When Pd_Mo in 3R-molybdenum disulphide is calculated with r²SCAN+rVV10, the Bader charge of the Pd atom in charge state -1 is 0.36 e.